| formula | case | theory | remark | reaction entropy at 298 K and 1 bar [J/(mol K)] | zero-point contribution to the reaction enthalpy [kJ/mol] |
|---|---|---|---|---|---|
| CrO$_{2}$Cl$_{2}$ + HCOOH → CrO$_{2}$(HCOO)Cl + HCl (gas-phase protonolysis) | - | ωB97X-D3(BJ) | - | -10.8 | -12.5 |
| gas-phase oxidative-addition pathway from RhCl(PF3)2 + CH3CH2I to Rh(C2H5)ClI(PF3)2 | - | ωB97X-D3(BJ) | - | -188.4 | 4.3 |
| insertion reaction MoF$_{5}$ + SiCl$_{2}$ → Mo(SiCl$_{2}$F)F$_{4}$ in the gas phase | - | ωB97X-D3(BJ) | - | -168.1 | 7.2 |
| gas-phase abstraction Ru(PhEt)(chd) + OH → Ru(cyclo[C(CHCH3)CHCHCHCHCH])(chd) + H2O | PhEt: ethylbenzene, chd: 1,3-cyclohexadiene | ωB97X-D3(BJ) | - | 12.7 | -3.6 |
| the gas-phase silylation WH2Cp2 + SiH2Cl2 → WH(SiHCl2)Cp2 + H2 | - | ωB97X-D3(BJ) | - | -47.4 | -12.0 |
| gas-phase protolysis Ta((CH3)3CN)(N(CH3)2)3 + HCl → Ta((CH3)3CN)(N(CH3)2)2Cl + HN(CH3)2 | - | ωB97X-D3(BJ) | - | 32.5 | 15.3 |
| formation of IrH(CO)$_{2}$ and BH$_{2}$OC(CH$_{3}$)(CHC(CH$_{3}$)(O)) from Ir(acac)(CO)$_{2}$ and BH$_{3}$ via gas-phase ligand exchange | acac: acetylacetonate | ωB97X-D3(BJ) | - | 41.5 | 9.0 |
| gas-phase reaction C6H5NH2 + cyclo[OSiH2OSiH2OSiH2] → C6H5NHSiH2OSiH2OSiH2OH | second reactant: a molecular model of a siloxane ring of three Si; surface modeled: silica | ωB97X-D3(BJ) | - | -150.2 | 0.8 |
| gas-phase reaction Hf(MeCp)2(CH3)2 + SiH3NHSiH3 → Hf(N(SiH3)2)(MeCp)2(CH3) + CH4 | second reactant: a molecular model of an imide bridge; surface modeled: silicon nitride | ωB97X-D3(BJ) | - | -67.4 | 4.7 |
| the gas-phase silylation ScBr3 + SiH4 → Sc(SiH3)Br2 + HBr | - | ωB97X-D3(BJ) | - | 28.5 | -6.7 |
| gas-phase reaction Hf(CH3O)3Cp + Si(OH)2(OSiH3)2 → Hf(OSi(OH)(OSiH3)2)(CH3O)2Cp + CH3OH | second reactant: a molecular model of a geminal silanol; surface modeled: silica | ωB97X-D3(BJ) | - | -54.9 | 3.4 |
| vapor-phase conversion of TiI4 to Ti(N(CH3)2)I3 by protonolysis with HN(CH3)2 (byproduct HI) | - | ωB97X-D3(BJ) | - | 2.3 | -15.1 |
| the gas-phase silylation RuCl4 + SiH4 → Ru(SiH3)Cl3 + HCl | - | ωB97X-D3(BJ) | a ground state's spin is unsure; a species has a lower, rearranged form | 28.9 | -0.1 |
| gas-phase reaction HfI4 + SiH(NH2)3 → HfHI3 + SiI(NH2)3 | second reactant: a molecular model of a hydride on nitride; surface modeled: silicon nitride | ωB97X-D3(BJ) | - | 23.3 | -4.4 |
| reaction ZnCl$_{2}$(g) + Si$_{2}$H$_{6}$(g) → Zn(SiH$_{3}$)Cl(g) + SiH$_{3}$Cl(g) | - | ωB97X-D3(BJ) | - | 12.0 | 1.6 |
| gas-phase oxidative addition Ir(C2H4)(acac) + HCl → IrH(C2H4)(acac)Cl | acac: acetylacetonate | ωB97X-D3(BJ) | - | -147.6 | 11.7 |
| gas-phase reaction HfCpCl3 + Si(NH2)4 → Hf(NHSi(NH2)3)Cl3 + CpH | second reactant: a molecular model of an amino group; surface modeled: silicon nitride | ωB97X-D3(BJ) | the pair has a much lower bound form, so the molecule may stay on the site instead; the new group bends back onto the metal, which a surface may not allow | 3.8 | -2.4 |
| IrH(CO)$_{4}$ + CH$_{3}$OH → Ir(CH$_{3}$O)(CO)$_{4}$ + H$_{2}$ (gas-phase protonolysis) | - | ωB97X-D3(BJ) | - | -37.1 | -21.1 |
| the gas-phase silylation SnCl4 + SiH2Cl2 → Sn(SiHCl2)Cl3 + HCl | - | ωB97X-D3(BJ) | - | 1.2 | -5.6 |
| insertion reaction Si$_{2}$H$_{6}$ + SiH$_{2}$ → Si$_{3}$H$_{8}$ in the gas phase | - | ωB97X-D3(BJ) | - | -139.1 | 15.1 |
| the gas-phase reaction Si(CH3)3(N(CH3)2) + HOSiH2OSiH2OH → Si(CH3)3(OSiH2OSiH2OH) + HN(CH3)2 | second reactant: a molecular model of a pair of neighbouring silanols; surface modeled: silica | ωB97X-D3(BJ) | - | -17.7 | 4.5 |
| the gas-phase insertion MoO2Br2 + SiCl2 → MoO2(SiBrCl2)Br | - | ωB97X-D3(BJ) | a species has a lower, rearranged form | -160.0 | 4.8 |
| vapor-phase conversion of Co(CO)$_{3}$ into CoH(SiHCl$_{2}$)(CO)$_{3}$ via SiH$_{2}$Cl$_{2}$ oxidative addition | - | ωB97X-D3(BJ) | the bond is only partly broken in the product | -158.5 | 2.9 |
| gas-phase reaction Hf(MeCp)2(CH3)2 + Si(OH)(NH2)3 → Hf(OSi(NH2)3)(MeCp)(CH3)2 + MeCpH | second reactant: a molecular model of a silanol on nitride; surface modeled: silicon nitride; MeCpH: 1-methylcyclopentadiene | ωB97X-D3(BJ) | - | 34.0 | -8.3 |
| bimolecular gas-phase exchange Rh(CH$_{2}$CHCH$_{2}$)$_{3}$ + SiH(CH$_{3}$)$_{3}$ → RhH(CH$_{2}$CHCH$_{2}$)$_{2}$ + Si(CH$_{2}$CHCH$_{2}$)(CH$_{3}$)$_{3}$ | - | ωB97X-D3(BJ) | - | 38.7 | -6.0 |
| bimolecular gas-phase exchange SiHCl$_{3}$ + Al(CH$_{3}$)$_{3}$ → SiHCl$_{2}$CH$_{3}$ + Al(CH$_{3}$)$_{2}$Cl | - | ωB97X-D3(BJ) | - | 11.0 | 4.6 |
| gas-phase oxidative-addition pathway from RhCl(PF3) + CH4 to RhH(CH3)Cl(PF3) | - | ωB97X-D3(BJ) | - | -138.3 | 2.2 |
| bimolecular gas-phase exchange Zn(C$_{2}$H$_{5}$)$_{2}$ + BH$_{3}$ → ZnH(C$_{2}$H$_{5}$) + BH$_{2}$CH$_{2}$CH$_{3}$ | - | ωB97X-D3(BJ) | - | 21.7 | 0.7 |
| gas-phase ligand exchange SiH(N(CH3)2)3 + AlH3 → SiH2(N(CH3)2)2 + AlH2(N(CH3)2) | - | ωB97X-D3(BJ) | - | 27.4 | 7.4 |
| Zn(CH$_{3}$)$_{2}$ + N$_{2}$H$_{4}$ → Zn(NH$_{2}$NH)(CH$_{3}$) + CH$_{4}$ (gas-phase protonolysis) | - | ωB97X-D3(BJ) | - | -5.3 | -3.9 |
| gas-phase silylation Ni(acac)2 + Si2H6 → Ni(SiH3)(acac) + SiH3OC(CH3)(CHC(CH3)(O)) | acac: acetylacetonate | ωB97X-D3(BJ) | a ground state's spin is unsure | 29.7 | 3.2 |
| GaF$_{3}$ + HCOOH → Ga(HCOO)F$_{2}$ + HF (gas-phase protonolysis) | - | ωB97X-D3(BJ) | - | -26.7 | -5.5 |